Calculations on Al2AgSr in No. 63 with DFT-r2SCAN yield a bare conduction-electron plasma energy E_p of 4.55 eV, a minimum Drude plasma frequency over polarization directions of 3.92 eV, a ħω of the lowest plasmon of 11.07 eV, an absorptance averaged over the solar spectrum in the opaque limit of 42 %, a light transmittance τ_v of a 10 nm layer of 27 % and a spectral extent of optical hyperbolicity of 0.00 eV.
Calculations on AlAs3S5Cl4 in P21/m with r2SCAN+rVV10 yield a mean energy of the filled chlorine 3p states measured from the valence band edge of -2.44 eV.
With DFT-HSE06, we obtain for Ti6Bi7SrO24 in No. 1 a calculated E_g^dir of 1.17 eV and a calculated band gap including spin-orbit coupling of 0.81 eV.
With DFT-r2SCAN, we obtain for Zn2Pd5 in No. 15 an absorptive part of the interband relative permittivity at 0.5 eV of 71, an absorptive part of the interband relative permittivity at 0.75 eV of 56, an absorptive part of the interband relative permittivity at 1 eV of 49, an absorptive part of the interband relative permittivity at 1.25 eV of 38, an absorptive part of the interband relative permittivity at 1.5 eV of 30 and an absorptive part of the interband relative permittivity at 2 eV of 20.
With r2SCAN+rVV10, we obtain for Tl3Ho3PaS8 in R-3m a volume per atom of 27.3 Å3/atom.
Calculations on SnGeTe3 in No. 162 with r2SCAN+rVV10 yield an absorption cross section per unit volume of a small sphere in water from 400 to 700 nm of 8.5 μm²/μm³ and an absorption cross section per unit volume of a small sphere in water from 700 to 1350 nm of 3.9 μm²/μm³.
With DFT-r2SCAN, we obtain for Au3PdLa3 in No. 44 a 450 nm reflectance of 42 %, a 550 nm reflectance of 42 %, a 633 nm reflectance of 53 % and a 650 nm reflectance of 54 %.
With r2SCAN+rVV10, we obtain for Tm2S2ICl in No. 25 a m_e* of 0.69 m_0.
Calculations on CaPtO3 in P6322 with DFT-r2SCAN yield an E_coh (SOC) of 4.88 eV atom⁻¹.
With DFT-r2SCAN, we obtain for CdAgF6 in No. 2 an electron effective mass at 16° from c* of 3.1 m_0, an effective mass of electrons at an angle of 13° to the crystallographic b axis of 4.4 m_0 and an electron effective mass m* along a direction tilted 8° from the reciprocal axis a* of 30 m_0.
Calculations on BaSrCu3CmO7 in No. 25 with r2SCAN+U yield a Ba 5d PDOS at E_F (states/eV/Ba atom) of 0.020, a Sr 4d PDOS at E_F (states/eV/Sr atom) of 0.019, a Cu 3d PDOS at E_F (states/eV/Cu atom) of 0.11, a Cm 6d partial density of states at the Fermi level per eV per Cm atom of 0.009, a Cm 5f partial density of states at the Fermi level per eV per Cm atom of 0.86 and an O 2p PDOS at E_F (states/eV/O atom) of 0.18.
With DFT-r2SCAN, we obtain for Ti2CO in I41/amd a bare conduction-electron plasma energy E_p of 5.73 eV, a minimum Drude plasma frequency over polarization directions of 2.69 eV, a ħω of the lowest plasmon of 7.39 eV, a plasmonic figure of merit −ε′/ε″ at 633 nm of 0.62, an absorptance averaged over the solar spectrum in the opaque limit of 38 % and a light transmittance τ_v of a 10 nm layer of 49 %.
Calculations on Mn5Sb in Cmmm with DFT-r2SCAN yield a mean Mn Bader volume of 14.1 Å^3 and a mean Sb Bader volume of 24.0 Å^3.
With DFT-r2SCAN, we obtain for GaPd2Sr5 in No. 140 a resistivity × MFP, worst axis of 56.1 ×10⁻¹⁶ Ω m².
Calculations on NbHf5C5 in No. 12 with DFT-r2SCAN (remark: metallic, and in good metals electrons carry most of the heat) yield a B/G of 1.42, a v_l of 6.10 km s⁻¹, a transverse elastic wave velocity v_t of 3.68 km s⁻¹, a Debye sound velocity v_D of 4.07 km s⁻¹, a Debye temperature of 511 K and a minimum lattice thermal conductivity κ_min of 1.3 W/(m K).
With DFT-r2SCAN, we obtain for Zr3Pd4 in R-3 a spectral extent of optical hyperbolicity of 0.00 eV and a mean imaginary part of the interband dielectric function from 800 to 2500 nm of 43.
With r2SCAN+U+rVV10, we obtain for manganese(II) tetrafluoroborate in No. 12 a zz component of the Mn electric-field-gradient tensor in its principal axis system of 4.65 ×10²¹ V/m², an electric field gradient asymmetry η at the manganese nucleus of 0.93, a Mn quadrupolar coupling magnitude of 37.1 MHz, a max. NQR freq. (Mn) of 9.93 MHz, a zz component of the B electric-field-gradient tensor in its principal axis system of -0.61 ×10²¹ V/m² and an electric field gradient asymmetry η at the boron nucleus of 0.18.
With DFT-r2SCAN, we obtain for TaNi2P in Pnma a n(Ta 5d) per atom summed over filled states of 4.2, a mean energy of the filled tantalum 5d states measured from the Fermi level of -3.69 eV, a n(Ni 3d) per atom summed over filled states of 8.8, a mean energy of the filled nickel 3d states measured from the Fermi level of -2.59 eV, a n(P 3p) per atom summed over filled states of 3.8 and a mean energy of the filled phosphorus 3p states measured from the Fermi level of -6.06 eV.
With DFT-r2SCAN, we obtain for AlZr5Sb3 in No. 193 an absorptive part of the interband relative permittivity at 3 eV of 14 and an absorptive part of the interband relative permittivity at 5 eV of 12.
Calculations on KSeO2Cl in No. 11 with DFT-r2SCAN yield a m_h* (2° from a) of 0.36 m_0, a hole effective mass at 2° from the c* axis of 9.8 m_0 and an effective mass of holes in the b direction of 15 m_0.
With DFT-r2SCAN, we obtain for CuTiHf in No. 123 a wavelength of the dip in reflectivity of 740 nm and a dip reflectivity R_dip of 55 %.
Calculations on AlTi7 in No. 225 with DFT-r2SCAN yield a Bader partial charge averaged over Ti sites of 0.19 e and a Bader partial charge averaged over Al sites of -1.31 e.
With DFT-r2SCAN, we obtain for SnCdK2 in No. 63 a Bader partial charge averaged over K sites of 0.73 e, a Bader partial charge averaged over Cd sites of -0.32 e and a Bader partial charge averaged over Sn sites of -1.15 e.
With DFT-r2SCAN, we obtain for YClF2 in No. 63 a n(Y 4d) per atom summed over filled states of 1.0, a mean energy of the filled yttrium 4d states measured from the valence band edge of -3.68 eV, a n(Cl 3p) per atom summed over filled states of 5.5, a mean energy of the filled chlorine 3p states measured from the valence band edge of -1.30 eV, a n(F 2p) per atom summed over filled states of 5.6 and a mean energy of the filled fluorine 2p states measured from the valence band edge of -3.76 eV.